DFT results

At the DFT (r2SCAN) level, rhombohedral CaTiB$_2$O$_6$ (R$\bar{3}$) shows an isochoric specific heat at 298 K of 0.764 J/(g K).
At the r²SCAN+rVV10 level, monoclinic UO$_2$(O$_2$)·4H$_2$O (C2/c) shows an isochoric specific heat at 298 K of 0.593 J/(g K).
At the r²SCAN+rVV10 level, TlAlS2 (C2/c) shows an isochoric specific heat at 298 K of 0.300 J/(g K).
At the DFT (r2SCAN) level, orthorhombic Zn$_2$BaO$_3$ (Immm) shows an isochoric specific heat at 298 K of 0.408 J/(g K).
At the r²SCAN+rVV10 level, KAlSiS4 (I-4) shows an isochoric specific heat at 298 K of 0.668 J/(g K).
According to DFT (r2SCAN), rhombohedral Ca$_3$LiSbO$_6$ (R$\bar{3}$c) has an isochoric specific heat at 298 K of 0.635 J/(g K).
At the DFT (r2SCAN) level, DyPS4 (I41/acd) shows an isochoric specific heat at 298 K of 0.399 J/(g K).
At the r²SCAN+rVV10 level, monoclinic K$_4$(CO$_3$)$_2$·3H$_2$O (C2/c) shows an isochoric specific heat at 298 K of 0.925 J/(g K).
At the DFT (r2SCAN) level, monoclinic Be$_2$ZnSe$_3$ (Cc) shows an isochoric specific heat at 298 K of 0.397 J/(g K).
At the r²SCAN+U level, rhombohedral RuFeMg$_2$O$_6$ (R3) shows an isochoric specific heat at 298 K of 0.613 J/(g K).
According to DFT (r2SCAN), ZnGaON (Pca21) has an isochoric specific heat at 298 K of 0.454 J/(g K).
At the r²SCAN+rVV10 level, monoclinic K$_3$BS$_3$ (P2$_1$/c) shows an isochoric specific heat at 298 K of 0.678 J/(g K).
At the DFT (r2SCAN) level, orthorhombic GaBiCaB$_2$O$_7$ (Cmm2) shows an isochoric specific heat at 298 K of 0.439 J/(g K).
At the r²SCAN+rVV10 level, orthorhombic HfGeTe$_4$ (Cmc2$_1$) shows an isochoric specific heat at 298 K of 0.190 J/(g K).
At the r²SCAN+rVV10 level, rhombohedral ordered Mg$_{0.5}$Hg$_{0.5}$Se$_{0.5}$S$_{0.5}$ (R3m) shows an isochoric specific heat at 298 K of 0.276 J/(g K).
At the DFT (r2SCAN) level, monoclinic Cu$_2$LaO$_4$ (C2/c) shows an isochoric specific heat at 298 K of 0.421 J/(g K).
At the DFT (r2SCAN) level, Li2Ba2US5 (C2/m) shows an isochoric specific heat at 298 K of 0.331 J/(g K).
According to r²SCAN+rVV10, orthorhombic Y$_2$TeS$_2$ (Immm) has an isochoric specific heat at 298 K of 0.315 J/(g K).
At the r²SCAN+U level, rhombohedral SrCo$_3$C$_4$O$_{12}$ (R3) shows an isochoric specific heat at 298 K of 0.623 J/(g K).
At the DFT (r2SCAN) level, orthorhombic HfMnSr$_2$S$_5$ (Cmc2$_1$) shows an isochoric specific heat at 298 K of 0.365 J/(g K).
At the r²SCAN+rVV10 level, monoclinic Ga$_4$InAgTe$_8$ (C2) shows an isochoric specific heat at 298 K of 0.221 J/(g K).
According to r²SCAN+rVV10, rhombohedral NdRbSe$_2$ (R$\bar{3}$m) has an isochoric specific heat at 298 K of 0.251 J/(g K).
According to DFT (r2SCAN), trigonal SnEuSbO$_6$ (P312) has an isochoric specific heat at 298 K of 0.348 J/(g K).
According to r²SCAN+rVV10, monoclinic DyO$_2$H$_2$Cl (P2$_1$/m) has an isochoric specific heat at 298 K of 0.429 J/(g K).
According to r²SCAN+rVV10, chalcopyrite AgInSe2 (I-42d) has an isochoric specific heat at 298 K of 0.252 J/(g K).
At the DFT (r2SCAN) level, tetragonal ordered MgSe$_{0.5}$S$_{0.5}$ (P$\bar{4}$m2) shows an isochoric specific heat at 298 K of 0.561 J/(g K).
At the r²SCAN+rVV10 level, paralaurionite (lead hydroxide chloride) shows an isochoric specific heat at 298 K of 0.299 J/(g K).
According to r²SCAN+rVV10, trigonal BiMg$_2$SrSb (P3m1) has an isochoric specific heat at 298 K of 0.255 J/(g K).
At the DFT (r2SCAN) level, HgS2O7 (P21/c) shows an isochoric specific heat at 298 K of 0.432 J/(g K).
According to DFT (r2SCAN), CaCd2As2 (P-3m1) has an isochoric specific heat at 298 K of 0.290 J/(g K).
At the DFT (r2SCAN) level, monoclinic Ba$_2$Ta$_6$O$_{21}$Se$_2$ (C2/m) shows an isochoric specific heat at 298 K of 0.320 J/(g K).
At the DFT (r2SCAN) level, trigonal ZnMg$_2$O$_3$ (P$\bar{3}$m1) shows an isochoric specific heat at 298 K of 0.715 J/(g K).